DFT results

Calculations on Ti replacing Ni at the coincidence-site interface joining the (110) face of NiAl to the N-terminated (000-1) face of wurtzite AlN (one solute atom per 0.93 nm², matched at 8:11 surface cells, rotated by 12.4°, AlN strained by 3.7% and -2.7%) with r²SCAN (remark: not checked against measurements; an idealized interface, with no sites tried inside the AlN) yield a segregation energy at the most stable site, relative to a substitutional site in bulk NiAl (negative = favorable segregation) of -2.09 eV.